First-principles data

At the r2SCAN meta-GGA level, the (11-20) surface of CdHg2Zn2Se5 (R3m) (4.2 Å film) shows a conduction band minimum below the vacuum level of 3.87 eV.
According to HLE16, the (100) surface of MgZnTe2 (Pnma) (11.2 Å film) has a conduction band minimum below the vacuum level of 4.76 eV.
At the GGA-PBEsol level, an IO6RhSr(11-20) slab (P312) (10.4 Å thick layer) shows a conduction band minimum below the vacuum level of 4.98 eV.
According to HISS, a Br2Cl4Rb2Ti(100) slab (I4/mmm) (10.7 Å thick layer) has a conduction band minimum below the vacuum level of 4.31 eV.